Computed values

With r²SCAN+rVV10, we obtain for wurtzite CdTe (P63mc) a conduction-band effective mass of 0.10 m0. In experiments on CdTe (zincblende, F-43m), the electron mass is 0.096 m_e (298 K).